{"compound": "GdAgW₂O₈", "space_group": "C2/m, monoclinic", "method": "r2SCAN", "electron DOS effective mass [m_0]": 2.8, "effective density of states at the conduction band edge at room temperature [cm^-3]": 1.2e+20, "splitting between the lowest CB and the next like-spin CB [eV]": 0.18, "energy separation to the opposite-spin conduction band minimum [eV]": 0.03, "effective mass of holes [m_0]": 3.4, "m*_DOS,h [m_0]": 6.3}
{"compound": "HfZr₂C₂", "space_group": "C2/c, monoclinic", "method": "r2SCAN", "elastic constant C44 [GPa]": 97.0, "elastic constant C55 [GPa]": 150, "elastic constant C66 [GPa]": 91.5, "elastic constant C15 [GPa]": -12.1, "elastic constant C25 [GPa]": 5.9, "elastic constant C35 [GPa]": 4.0}
{"compound": "Y₂BiPuO₈", "space_group": "Cmmm, orthorhombic", "method": "HSE06", "computed smallest valence-to-conduction band separation at the same k-point [eV]": 0.99}
{"compound": "ScFeAl", "space_group": "Imma", "method": "r2SCAN", "reflectance at 450 nm [%]": 48, "reflectance at 550 nm [%]": 52, "reflectance at 633 nm [%]": 55, "reflectance at 650 nm [%]": 55}
{"compound": "Mg12PdCu6", "space_group": "Im-3", "method": "r2SCAN", "N_4d(E_F) of Pd in states/(eV·Pd atom)": 0.075, "N_3d(E_F) of Cu in states/(eV·Cu atom)": 0.045}
{"compound": "MgCrRh6", "space_group": "P4/mmm", "method": "r2SCAN", "worst-axis ρ_0λ [×10⁻¹⁶ Ω m²]": 12.0}
{"compound": "La2Zn3Ga", "space_group": "Fmmm", "method": "r2SCAN", "electron occupation of the 5d subshell per lanthanum atom": 2.5, "occupied La 5d band center relative to the Fermi level [eV]": -1.84, "electron occupation of the 4f subshell per lanthanum atom": 0.2, "occupied La 4f band center relative to the Fermi level [eV]": -1.20, "electron occupation of the 3d subshell per zinc atom": 9.9, "occupied Zn 3d band center relative to the Fermi level [eV]": -7.26}
{"compound": "Fe₄Co", "space_group": "I4/m, tetragonal", "method": "r2SCAN", "DOS(E_F) [per eV per atom]": 0.46}
{"compound": "Nb₂WZn", "space_group": "P4/mmm, tetragonal", "method": "r2SCAN", "absorptive part of the interband relative permittivity at 0.5 eV": 53, "absorptive part of the interband relative permittivity at 0.75 eV": 43, "absorptive part of the interband relative permittivity at 1 eV": 49, "absorptive part of the interband relative permittivity at 1.25 eV": 45, "absorptive part of the interband relative permittivity at 1.5 eV": 40, "absorptive part of the interband relative permittivity at 2 eV": 32}
{"compound": "CdC₁₀N₂H₈Br₂", "space_group": "Cmmm, orthorhombic", "method": "r2SCAN with spin–orbit coupling", "spin-splitting energy ΔE (VB) [meV]": 0.00, "VB spin-splitting coefficient α [eV Å]": 0.00, "conduction-band spin splitting Δ_c [meV]": 0.00, "spin-splitting coefficient α_CB [eV Å]": 0.00}
{"compound": "Na2AgPbF6", "space_group": "R3", "method": "r2SCAN", "DOS(E_F) [per eV per atom]": 0.28}
{"compound": "Mg₄Ag₂ZnGa₂", "space_group": "P1̄, triclinic", "method": "r2SCAN", "reflectance at 450 nm [%]": 78, "reflectance at 550 nm [%]": 77, "reflectance at 633 nm [%]": 74, "reflectance at 650 nm [%]": 73}
{"compound": "SrEuCdO₂Cl₂", "space_group": "Cm, monoclinic", "method": "r2SCAN", "net magnetization [μB per atom]": 1.00}
{"compound": "Ti₂I₅Br", "space_group": "Amm2, orthorhombic", "method": "r2SCAN+U+rVV10", "average QTAIM charge of Ti [e]": 1.65, "average QTAIM charge of I [e]": -0.53, "average QTAIM charge of Br [e]": -0.62}
{"compound": "Sr₂Cu₃InGe₄", "space_group": "P4̄m2, tetragonal", "method": "r2SCAN", "reflectance at 450 nm [%]": 47, "reflectance at 550 nm [%]": 44, "reflectance at 633 nm [%]": 45, "reflectance at 650 nm [%]": 46}
{"compound": "Sc₂TiSnN", "space_group": "P4/mmm, tetragonal", "method": "r2SCAN", "nearest-neighbour Ti–N distance [Å]": 2.06, "nearest-neighbour Sc–N distance [Å]": 2.25, "nearest-neighbour Sc–Sn distance [Å]": 3.05}